{"compound": "clean germanium (001) surface with a 2×1 reconstruction", "system": "reaction B2H6(g) → BH3* + BH3* (dissociative adsorption; the two halves go to neighbouring atoms of two dimers in one row) at whichever two nearby dimer atoms give the lowest path (bare Ge and bare Ge), 2.56 nm² supercell", "method": "transition-state theory on rev-vdW-DF2//r2SCAN+rVV10", "remark": "r2SCAN+rVV10 missed its lab check on barriers", "log10 of the rate of crossing the barrier in s⁻¹ (from the gas at 1 Torr, per free site, 300 °C)": -1.7, "log10 of the rate of crossing the barrier in s⁻¹ (from the gas at 1 Torr, per free site, 400 °C)": -1.0, "log10 of the rate of crossing the barrier in s⁻¹ (from the gas at 1 Torr, per free site, 500 °C)": -0.4, "log10 of the rate constant of crossing the barrier in s⁻¹ (from an intermediate, 300 °C)": 5.8, "log10 of the rate constant of crossing the barrier in s⁻¹ (from an intermediate, 400 °C)": 7.1, "log10 of the rate constant of crossing the barrier in s⁻¹ (from an intermediate, 500 °C)": 8.0}
{"compound": "α-cristobalite SiO2(101) surface with a single-silanol density of 4.9 nm⁻²", "system": "reaction O-WF5* + BH3 → O-WHF4* + BH2F (ligand swap with a co-reactant; following O-H* + WF6 → O-WF5* + HF; the grafted W is bonded to one O of the surface), 1.63 nm² supercell", "method": "transition-state theory on rev-vdW-DF2//r2SCAN+rVV10", "remark": "not checked against measurements; a higher saddle may lie on the way; a lower path may exist; the products lie above the transition state", "log10 of the rate of crossing the barrier in s⁻¹ (from the gas at 1 Torr, per free site, 100 °C)": -1.1, "log10 of the rate of crossing the barrier in s⁻¹ (from the gas at 1 Torr, per free site, 200 °C)": -0.6, "log10 of the rate of crossing the barrier in s⁻¹ (from the gas at 1 Torr, per free site, 300 °C)": -0.2, "log10 of the rate of crossing the barrier in s⁻¹ (from the gas at 1 Torr, per free site, 400 °C)": 0.0, "log10 of the rate constant of crossing the barrier in s⁻¹ (from the adsorbed state, 100 °C)": -0.3, "log10 of the rate constant of crossing the barrier in s⁻¹ (from the adsorbed state, 200 °C)": 2.3}
{"compound": "otherwise H-covered Si(110)", "system": "reaction GeH4(g) → GeH3* + H* (dissociative adsorption) at two top atoms that face each other across a trough (bare Si and bare Si), 1.25 nm² cell", "method": "transition-state theory on RPBE//r2SCAN+rVV10", "remark": "r2SCAN+rVV10 missed its lab check on barriers; a barrierless path may exist; the saddle may be that of another motion", "log10 of the rate of crossing the barrier in s⁻¹ (from the gas at 1 Torr, per free site, 400 °C)": 0.2, "log10 of the rate of crossing the barrier in s⁻¹ (from the gas at 1 Torr, per free site, 600 °C)": 0.8, "log10 of the rate of crossing the barrier in s⁻¹ (from the gas at 1 Torr, per free site, 800 °C)": 1.3, "log10 of the rate of crossing the barrier in s⁻¹ (from the gas at 1 Torr, per free site, 1000 °C)": 1.6}
{"compound": "β-Si3N4(0001) slab covered with 6.0 F/nm² and 6.0 NH/nm²", "system": "etch step (*N)SiF3 + HF(g) → *NH + SiF4(g) (HF breaking the last Si-N back bond; once the site has reacted with 2 HF), cell area 1.50 nm²", "method": "transition-state theory on HSE06-D3(BJ)//r2SCAN+rVV10", "remark": "r2SCAN+rVV10 missed its lab check on barriers", "log10 of the rate of crossing the barrier in s⁻¹ (from the gas at 1 Torr, per free site, 25 °C)": -13.3, "log10 of the rate of crossing the barrier in s⁻¹ (from the gas at 1 Torr, per free site, 250 °C)": -6.6, "log10 of the rate of crossing the barrier in s⁻¹ (from the gas at 1 Torr, per free site, 600 °C)": -3.0, "log10 of the rate constant of crossing the barrier in s⁻¹ (from the adsorbed state, 25 °C)": -8.2, "log10 of the rate constant of crossing the barrier in s⁻¹ (from the adsorbed state, 250 °C)": 0.1, "log10 of the rate constant of crossing the barrier in s⁻¹ (from the adsorbed state, 600 °C)": 4.6}